{"formula": "wurtzite carborundum", "case": "+6.75% shear strain between [11-20] and [1-100]", "xc": "mBEEF", "energy relative to the unstrained cell [meV/atom]": 31.50, "shear stress [GPa]": 14.57}
{"formula": "AuC2N3", "sg": "Cmcm, No. 63", "case": "+2.4% biaxial strain in the (001) plane, other dimensions held", "xc": "r2SCAN+D3(BJ)", "energy relative to the unstrained cell [meV/atom]": 1.784, "mean in-plane stress, positive in tension [GPa]": 0.800}
{"formula": "γ-trisilicon tetranitride", "case": "+1% biaxial strain in the (111) plane", "xc": "GGA-PBEsol", "energy relative to the unstrained cell [meV/atom]": 4.129, "mean in-plane stress, positive in tension [GPa]": 7.823}
{"formula": "Ag2BInS4", "sg": "I-4, No. 82", "case": "+2% biaxial strain in the (001) plane", "xc": "r²SCAN", "energy relative to the unstrained cell [meV/atom]": 3.160, "mean in-plane stress, positive in tension [GPa]": 1.234}
{"formula": "chalcopyrite magnesium silicon arsenide", "case": "+1.6% biaxial strain in the (100) plane, other dimensions held", "xc": "r²SCAN", "energy relative to the unstrained cell [meV/atom]": 5.232, "mean in-plane stress, positive in tension [GPa]": 2.196}
{"formula": "HfSn2", "sg": "Cmcm", "case": "-0.75% biaxial strain in the (001) plane", "xc": "MACE-MPA-0 (machine-learned potential)", "energy relative to the unstrained cell [meV/atom]": 0.976, "mean in-plane stress, positive in tension [GPa]": -0.922}
{"formula": "PoSe4Te", "sg": "P2/m, No. 10", "case": "+5.4% shear strain between [100] and [010]", "xc": "BEEF-vdW", "energy relative to the unstrained cell [meV/atom]": 6.870, "shear stress [GPa]": 1.278}
{"formula": "calcite-type zinc(II) carbonate", "case": "-3% biaxial strain in the (11-20) plane, other dimensions held", "xc": "PET-MAD-S 1.6 (machine-learned potential)", "energy relative to the unstrained cell [meV/atom]": 16.50, "mean in-plane stress, positive in tension [GPa]": -10.19}
{"formula": "antiperovskite InLa3O", "sg": "Pm-3m, No. 221", "case": "+2.25% uniaxial strain along [110]", "xc": "SevenNet-l3i5 (machine-learned potential)", "energy relative to the unstrained cell [meV/atom]": 1.900, "uniaxial stress, positive in tension [GPa]": 1.002}
{"formula": "K3SeTaTe3", "sg": "R3m, No. 160", "case": "+2.4% uniaxial strain along [1-100], other dimensions held", "xc": "GGA-PBEsol", "energy relative to the unstrained cell [meV/atom]": 1.167, "uniaxial stress, positive in tension [GPa]": 0.416}
{"formula": "ordered Sn0.6Ge0.2Si0.2", "sg": "R3m, No. 160", "case": "+1.8% shear strain between [1-100] and [0001]", "xc": "r²SCAN", "energy relative to the unstrained cell [meV/atom]": 0.886, "shear stress [GPa]": 0.534}
{"formula": "HfThCl8", "sg": "I-4m2", "case": "+0.5% biaxial strain in the (110) plane", "xc": "PET-OMat-S (machine-learned potential)", "energy relative to the unstrained cell [meV/atom]": 0.191, "mean in-plane stress, positive in tension [GPa]": 0.229}
{"formula": "Ag2ZnSiS4", "sg": "Pmn21", "case": "+2% biaxial strain in the (001) plane", "xc": "GGA-PBEsol", "energy relative to the unstrained cell [meV/atom]": 5.674, "mean in-plane stress, positive in tension [GPa]": 2.224}
{"formula": "beta-tellurium(VI) oxide", "case": "+0.8% biaxial strain in the (10-10) plane", "xc": "PET-MAD-S 1.6 (machine-learned potential)", "energy relative to the unstrained cell [meV/atom]": 1.350, "mean in-plane stress, positive in tension [GPa]": 2.313}
{"formula": "ordered Sc0.375In0.375Ga0.25N", "sg": "P2/m, No. 10", "case": "-2.4% biaxial strain in the (010) plane", "xc": "GGA-PBEsol", "energy relative to the unstrained cell [meV/atom]": 17.09, "mean in-plane stress, positive in tension [GPa]": -10.40}
{"formula": "C3Si5", "sg": "I-42m, No. 121", "case": "+3% uniaxial strain along [001], other dimensions held", "xc": "non-SCC DFTB (tight binding)", "energy relative to the unstrained cell [meV/atom]": 6.391, "uniaxial stress, positive in tension [GPa]": 4.439}
{"formula": "Al2B3N5", "sg": "I-4m2, No. 119", "case": "+2% biaxial strain in the (100) plane", "xc": "PET-MAD-S 1.6 (machine-learned potential)", "energy relative to the unstrained cell [meV/atom]": 13.33, "mean in-plane stress, positive in tension [GPa]": 13.75}
{"formula": "thortveitite (scandium pyrosilicate)", "case": "+3% biaxial strain in the (100) plane", "xc": "rigid-ion Morse (force field)", "energy relative to the unstrained cell [meV/atom]": 19.70, "mean in-plane stress, positive in tension [GPa]": 8.813}
{"formula": "zinc telluride", "case": "+0.8% uniaxial strain along [111]", "xc": "PBEsol+D3(BJ)", "energy relative to the unstrained cell [meV/atom]": 0.430, "uniaxial stress, positive in tension [GPa]": 0.662}
{"formula": "BeTe", "sg": "F-43m", "case": "+3.38% shear strain between [110] and [001]", "xc": "GFN1-xTB (tight binding)", "energy relative to the unstrained cell [meV/atom]": 5.699, "shear stress [GPa]": 2.525}
{"formula": "ordered Sn0.125Si0.875", "sg": "P-4m2, No. 115", "case": "-0.5% biaxial strain in the (001) plane", "xc": "r²SCAN", "energy relative to the unstrained cell [meV/atom]": 0.559, "mean in-plane stress, positive in tension [GPa]": -0.830}
{"formula": "zinc-blende cadmium(II) sulfide", "sg": "F-43m, No. 216", "case": "+1.5% uniaxial strain along [111], other dimensions held", "xc": "PET-OMAD-S (machine-learned potential)", "energy relative to the unstrained cell [meV/atom]": 1.645, "uniaxial stress, positive in tension [GPa]": 1.404}
{"formula": "YBS3", "sg": "C2/m", "case": "+2.25% biaxial strain in the (001) plane", "xc": "GGA-PBEsol", "energy relative to the unstrained cell [meV/atom]": 7.307, "mean in-plane stress, positive in tension [GPa]": 2.969}
{"formula": "Rb2TlInO4", "sg": "P2/m", "case": "-2% biaxial strain in the (010) plane", "xc": "TM", "energy relative to the unstrained cell [meV/atom]": 6.928, "mean in-plane stress, positive in tension [GPa]": -3.240}
{"formula": "K2RbBiF6", "sg": "R3", "case": "+1% biaxial strain in the (11-20) plane", "xc": "LDA", "energy relative to the unstrained cell [meV/atom]": 0.402, "mean in-plane stress, positive in tension [GPa]": 0.315}
{"formula": "aluminium nitride", "case": "+2.25% shear strain between [0001] and [1-100]", "xc": "r2SCAN+rVV10", "energy relative to the unstrained cell [meV/atom]": 2.022, "shear stress [GPa]": 2.785}
{"formula": "ordered Zn0.5Cd0.5SnPAs", "sg": "C2, No. 5", "case": "+1% uniaxial strain along [001]", "xc": "PET-MAD-S 1.6 (machine-learned potential)", "energy relative to the unstrained cell [meV/atom]": 0.395, "uniaxial stress, positive in tension [GPa]": 0.510}
{"formula": "Cu2NiP4PtSr4", "sg": "Imm2, No. 44", "case": "+2% biaxial strain in the (001) plane", "xc": "r²SCAN", "energy relative to the unstrained cell [meV/atom]": 7.792, "mean in-plane stress, positive in tension [GPa]": 2.994}
{"formula": "magnesium carbodiimide", "sg": "R-3m, No. 166", "case": "+0.75% shear strain between [11-20] and [1-100]", "xc": "r²SCAN", "energy relative to the unstrained cell [meV/atom]": 0.105, "shear stress [GPa]": 0.412}
{"formula": "Mo4Ta", "sg": "I4/m, No. 87", "case": "+3.6% biaxial strain in the (001) plane, other dimensions held", "xc": "EAM (force field)", "energy relative to the unstrained cell [meV/atom]": 67.22, "mean in-plane stress, positive in tension [GPa]": 17.02}
{"formula": "SSeZr", "sg": "P3m1, No. 156", "case": "+2% biaxial strain in the (0001) plane", "xc": "r2SCAN+D3(BJ)", "energy relative to the unstrained cell [meV/atom]": 8.628, "mean in-plane stress, positive in tension [GPa]": 2.836}
{"formula": "La2O2Se", "sg": "I4/mmm", "case": "+1% biaxial strain in the (001) plane", "xc": "MS1", "energy relative to the unstrained cell [meV/atom]": 2.084, "mean in-plane stress, positive in tension [GPa]": 1.744}